Crystal & Symmetry & System & Method & Seebeck coefficient (1e+18 cm⁻³ doping, 600 K) [μV K⁻¹] & Seebeck coefficient (1e+19 cm⁻³ doping, 600 K) [μV K⁻¹] & Seebeck coefficient (1e+20 cm⁻³ doping, 600 K) [μV K⁻¹] & Seebeck coefficient (1e+21 cm⁻³ doping, 600 K) [μV K⁻¹] \\
\hline
monoclinic C4H8BNaO4 & C2/c, monoclinic & free carriers (electrons) & r2SCAN+SOC & -654 & -456 & -261 & -87 \\